Simulation summary

HSE06 hybrid DFT gives a (010)-oriented surface of HfIn2O7Si [Cm, monoclinic] (13.2 Å thick film) a computed band gap E_g of 4.21 eV.
r2SCAN meta-GGA gives a (100)-oriented surface of Mo2Si6Ta [C2/m, monoclinic] (11.8 Å thick film) a computed band gap E_g of 0.00 eV.
HSE06 hybrid DFT gives the (11-20) surface of LaPtSbO6 [P312] (5.3 Å film) a computed band gap E_g of 2.54 eV.
HSE06 hybrid DFT gives a (001)-oriented surface of Ba2GeO4 [I4/mmm, tetragonal] (19.4 Å thick film) a computed band gap E_g of 3.21 eV.
HSE06 hybrid DFT predicts that Hf2PdPt3 [P4mm, tetragonal] has a computed band gap E_g of 0.00 eV.
DFT (PBEsol) predicts that the (110) surface of Ca3Zn2Ga [P4/mmm] (5.1 Å film) has a computed band gap E_g of 0.00 eV.
HISS+SOC predicts that a (110)-oriented surface of frankdicksonite (BaF2) (10.9 Å thick film) has a computed band gap E_g of 8.11 eV. In the lab, bulk BaF2 (Fm-3m) shows a band gap of 10.59 eV.
TPSSh gives ordered GaSb0.25As0.75 [Amm2, orthorhombic] a computed band gap E_g of 0.69 eV. Experimentally, GaSb0.25As0.75 (alloy, F-43m) has a band gap of 1.08 eV (film, 300 K, photoemission).
GLLB-SC gives Ag2SiSe3 [Cmc21] a computed band gap E_g of 1.48 eV.
HISS predicts that a (11-20)-oriented surface of C2InNb4Ni [P-6m2, hexagonal] (6.2 Å thick film) has a computed band gap E_g of 0.00 eV.
HSE06 hybrid DFT gives a (100)-oriented slab of Ge3Rh5 (approx. thickness 14 Å, Au instead of the outermost Rh) a computed band gap E_g of 0.00 eV.
HSE06 hybrid DFT predicts that a (11-20)-oriented surface of BiCl6CsMn [P312, trigonal] (6.8 Å thick film) has a computed band gap E_g of 4.82 eV.
HSEsol gives a (100)-oriented surface of ordered In0.4Al0.6P [C2, monoclinic] (8.9 Å thick film) a computed band gap E_g of 1.51 eV.
RS-DDH gives CsRbIn2O2 [P1] a computed band gap E_g of 1.60 eV.
TM predicts that Ag5Al3 [C2/m, monoclinic] has a computed band gap E_g of 0.00 eV.
HSE06 hybrid DFT gives Nb3Pt2Ti4 [P-3m1, trigonal] a computed band gap E_g of 0.00 eV.